caesium silver bismuth chloride double perovskite, at 2 GPa / LDA / direction-averaged hole mass m_h (harmonic mean): 0.348 m_0
MgZn2O3 (I-4m2), +3% uniaxial strain along [001] / GLLB-SC / direction-averaged hole mass m_h (harmonic mean): 0.869 m_0
HgBeS2 (R3m) / PBEsol / direction-averaged hole mass m_h (harmonic mean): 0.332 m_0 / G_VRH: 28.75 GPa / Young's modulus E in the Hill approximation: 75.89 GPa / C11: 94.92 GPa / C12: 43.37 GPa
trigonal HgMgSe2 (P3m1, No. 156) / mBJ / direction-averaged hole mass m_h (harmonic mean): 0.333 m_0
rock salt NaCl, at 4 GPa / PBE+D3(BJ) / direction-averaged hole mass m_h (harmonic mean): 1.152 m_0
KInTe2 (I4/mcm), on the lattice of TlInTe2 / PBEsol / direction-averaged hole mass m_h (harmonic mean): 0.537 m_0
tetragonal I4K2Mg (I4/mmm, No. 139) / PBEsol / direction-averaged hole mass m_h (harmonic mean): 1.157 m_0 / G_VRH: 5.44 GPa / Young's modulus E in the Hill approximation: 14.54 GPa / C11: 28.52 GPa / C12: 5.83 GPa
zinc blende ZnSe (F-43m, No. 216) / LDA / direction-averaged hole mass m_h (harmonic mean): 0.200 m_0; vs experimental value: hole mass 0.6 m_e (density-of-states)
SrMg2N2 (P-3m1) / r2SCAN / direction-averaged hole mass m_h (harmonic mean): 0.549 m_0
rhombohedral As2GaIn (R3m, No. 160), on the lattice of InGaP2 / PBEsol (remark: doubtful: the gap is so narrow that the bands may be inverted) / direction-averaged hole mass m_h (harmonic mean): 0.067 m_0
diamond (carbon), +2% biaxial strain in the (001) plane / PBEsol / direction-averaged hole mass m_h (harmonic mean): 0.329 m_0 / direction-averaged in-plane stress σ_ip (positive for tension): 21.79 GPa; vs experimental value: unstrained C (diamond, Fd-3m): hole mass 1.1 m_e (300 K)
tetragonal InN2Sc (P-4m2, No. 115), -1% biaxial strain in the (001) plane / PBEsol / direction-averaged hole mass m_h (harmonic mean): 1.063 m_0 / G_VRH: 42.86 GPa / Young's modulus E in the Hill approximation: 117.1 GPa / C11: 238.1 GPa / C12: 75.61 GPa
anatase titania, at 7.5 GPa / r2SCAN / direction-averaged hole mass m_h (harmonic mean): 1.411 m_0; vs experimental value: TiO2 (anatase, I41/amd) at ambient pressure: hole mass 0.8 m_e (298 K)
GaAlN2 (R3m), +1.6% biaxial strain in the (0001) plane / PBEsol / direction-averaged hole mass m_h (harmonic mean): 0.471 m_0 / G_VRH: 109.9 GPa / Young's modulus E in the Hill approximation: 272.8 GPa / C11: 351.2 GPa / C12: 96.25 GPa
GaAl2PSb2 (Cm) / r2SCAN / direction-averaged hole mass m_h (harmonic mean): 0.202 m_0
chalcopyrite lithium selenogallate / LDA / direction-averaged hole mass m_h (harmonic mean): 0.414 m_0 / G_VRH: 17.67 GPa / Young's modulus E in the Hill approximation: 46.62 GPa / C11: 58.50 GPa / C12: 29.91 GPa